Simulation summary

L12 yttrium trialuminide
functional: DFT-r2SCAN
G-modulus: 70.5 GPa
Young's modulus: 165 GPa

WNi2Ir (I4/mmm)
functional: DFT-r2SCAN
G-modulus: 118 GPa
Young's modulus: 313 GPa

VCoPt (Imm2)
functional: DFT-r2SCAN
G-modulus: 91.9 GPa
Young's modulus: 241 GPa

CsPbLaF6 (P3)
functional: r²SCAN+rVV10
G-modulus: 23 GPa
Young's modulus: 61 GPa

LaNi3Be2 (P6/mmm)
functional: DFT-r2SCAN
G-modulus: 64 GPa
Young's modulus: 164 GPa

germanium(IV) selenide (GeSe2) (Fdd2)
functional: r²SCAN+rVV10
G-modulus: 13 GPa
Young's modulus: 32 GPa
experimental value: GeSe2 (amorphous): shear modulus = 11 GPa, Young's modulus = 27.5 GPa

GdPtZn (Pnma)
functional: DFT-PBE
G-modulus: 27 GPa
Young's modulus: 74 GPa

Pd6BeZn2Tl (P4/nmm)
functional: DFT-r2SCAN
G-modulus: 50 GPa
Young's modulus: 135 GPa

C40 CrSi2 (P6222)
functional: DFT-PBE
G-modulus: 157 GPa
Young's modulus: 372 GPa
experimental value: shear modulus = 147 GPa, Young's modulus = 347 GPa

rock-salt europium monotelluride (Fm-3m)
functional: DFT-r2SCAN
G-modulus: 25.3 GPa
Young's modulus: 61 GPa

CsPb2InO6 (C2/m)
functional: r²SCAN+rVV10
G-modulus: 21 GPa
Young's modulus: 56 GPa

Pr2Mo4O15 (P-1)
functional: r²SCAN+rVV10
G-modulus: 21 GPa
Young's modulus: 56 GPa